PET-MAD-S 1.6 (machine-learned potential) gives ordered Sc0.5Al0.5N [No. 8] a volume of 12.4 Å³ per atom. DFT-PBE gives NbWO4 [No. 14] a volume of 10.7 Å³ per atom. DFT-PBE predicts that Ni5Li4Ga [P4/m] has a volume of 11.4 Å³ per atom. DFT-PBE predicts that CsYCdTe2Se [No. 63] has a volume of 36.4 Å³ per atom. r2SCAN+SOC predicts that TiMo [No. 65] has a volume of 15.8 Å³ per atom. PET-MAD-S 1.6 (machine-learned potential) predicts that In5AlN4AsP [No. 8] has a volume of 17.7 Å³ per atom. DFT-r2SCAN predicts that Ga2CO [No. 160] has a volume of 12.3 Å³ per atom. PET-OMat-S (machine-learned potential) predicts that ScInN2 [C2/m] has a volume of 12.3 Å³ per atom.